First-principles data

At the MACE-MPA-0 (machine-learned potential) level, Mg2 Pb1 S4 Sn1 (Pmm2, no. 25) shows a ΔH_f of -0.88 eV per atom. According to r²SCAN, Hg1 Mg3 Se4 (P-43m, no. 215) has a harmonic mean of the directional hole effective masses of 0.427 m_e, a highest Γ-point phonon frequency of the simulation cell of 298.6 1/cm and a MgSe–HgSe mixing energy (F-43m endmembers as reference) of 6.796 meV per atom. At the rVV10 level, Hf3S5Te (R3) shows a ΔH_f of -1.53 eV per atom. At the r²SCAN level, Br5 Cl1 Cs2 Li4 (I-42m, no. 121) (+3.6% shear, axes [100] and [001]) shows a mean distance to the closest neighbouring atom of 2.665 angstrom, a shortest Cl–neighbor distance in the first coordination shell of 2.387 angstrom and a maximum first-shell Cl–neighbour separation r_max of 2.404 angstrom. At the r²SCAN level, Al2 Ni4 Y1 Zr1 (P-6m2, no. 187) shows an electronic density of states near the Fermi level (within about 0.2 eV) of 0.694 states/eV per atom. At the Stillinger-Weber (force field) level, Hg4 Se3 Te1 (Amm2, no. 38) shows a θ_D^el of 156.7 K. At the GGA-PBEsol level, As1 Ba4 Br1 Se2 (P2/m, no. 10) (lattice fixed to that of Ba4AsSe2Cl) shows a lowest zone-centre optic mode frequency (negative when imaginary) of 46.47 1/cm. At the r²SCAN level, As1 Li1 Pb1 (P4/nmm, no. 129) shows a ΔH_f of -0.44 eV per atom. At the GGA-PBEsol level, Co1 Fe1 Nb1 Si1 (F-43m, no. 216) shows a magnetization M of 0.49 μ_B/atom. According to optB88-vdW, Hf1 Se2 Te2 Ti1 (P2/m, no. 10) has an electronic density of states near the Fermi level (within about 0.2 eV) of 0.286 states/eV per atom, an arithmetic mean of the Voigt and Reuss shear moduli of 18.47 GPa, an E_VRH of 46.15 GPa and a Poisson's ratio (Voigt–Reuss–Hill average) of 0.249. According to r²SCAN, Ca2RhNiZn (Imm2) has a mean atomic volume of 19.4 A^3/atom. According to r2SCAN+SOC, Ag1 Au1 Sn1 (P4/nmm, no. 129) has a mean atomic volume of 20.2 A^3/atom.